DFT results

- polar orthorhombic (Pca21) HfO2 with Ti on 18.8% of the cation sites, stress-free, one quasi-random Hf26Ti6O64 cell: r²SCAN+rVV10 (remark: not checked against measurements; uncertain, as one strain is very soft) Hill bulk modulus 172 GPa, Hill shear modulus 106 GPa
- gaseous MoOCl(OH), name: chloro(hydroxo)oxomolybdenum: ωB97M-V//ωB97X-D3(BJ) (remark: not checked against measurements) vertical ionization energy 9.10 eV, adiabatic ionization energy 8.73 eV, vertical electron affinity 1.48 eV, adiabatic electron affinity 1.69 eV, anion vertical detachment energy 1.86 eV